Calculated properties

| formula | space group | functional | result | experimental value |
|---|---|---|---|---|
| CdTe | P42/mnm | DFT-HSE06 | lattice parameter a 7.994 Å; lattice constant c 4.661 Å; crystal density 5.352 g cm⁻³; mean distance to the closest neighbouring atom 2.818 Å; minimum first-shell distance around Cd 2.818 Å; longest Cd–neighbour distance in the first coordination sphere 2.877 Å | CdTe (cubic, F-43m): density = 5.86 g/cm³ |
| Yb2Eu2Bi2O | I4/mmm | DFT-PBEsol | lattice parameter a 4.661 Å; lattice constant c 16.51 Å; crystal density 10.04 g cm⁻³; mean distance to the closest neighbouring atom 2.693 Å; minimum first-shell distance around Bi 3.247 Å; longest Bi–neighbour distance in the first coordination sphere 3.323 Å | - |